Calculated properties

Compound; Space group; Case; Functional; Relaxation volume Ω_rel of an interstitial palladium atom [Å³]; Pd-induced change in net cell magnetic moment (one atom added) [Bohr magnetons]
D022 TiAl3; I4/mmm, no. 139; Pd_i defect; DFT-r2SCAN; 23.2; 0.00
YAl3N4; Cm, no. 8; Pd_i defect; DFT-r2SCAN; 24.7; 0.00